## BaCaSbF in P4/nmm, on the lattice of BaCaAsF
HSE06 hybrid DFT results
lowest optical-branch frequency at the BZ center (negative for an imaginary mode): 62.51 cm⁻¹

## TiMnRhSn in F-43m
DFT-LDA results
bulk elastic modulus: 219 GPa

## Li$_2$HgBr$_4$ in I$\bar{4}$2m, at 1 GPa
r²SCAN+D4 results
ε$_s$: 6.6

## Nb2SnSe6 in P-3m1
rVV10 results
mean atomic volume: 24.2 Å^3/atom

## V in Im-3m, +1.5% uniaxial strain along [111]
DFT-LDA results
remark: doubtful: the average over energy may be far from the value at the Fermi level itself, and can even change the other way
D(E) averaged from about 0.2 eV below to about 0.2 eV above E$_F$: 1.807 states/eV per atom

## Sn$_3$NO$_4$F$_3$ in R3
DFT (PBEsol) results
remark: doubtful: two programs disagree under PBEsol
calculated E$_{gap}$: 1.63 eV

## Y$_2$O$_2$Te in I4/mmm
r2SCAN meta-GGA results
remark: without LO-TO splitting
highest optical phonon frequency at Γ: 517 cm⁻¹

## BaZrN$_2$ in P4/nmm
PET-OMat-S (machine-learned potential) results
formation energy per atom: -1.35 eV per atom